At the PBEsol level, Al3As2Sb (I-4m2) (at 2 GPa) (remark: without LO-TO splitting) shows a highest optical phonon frequency at Γ of 376 cm-1.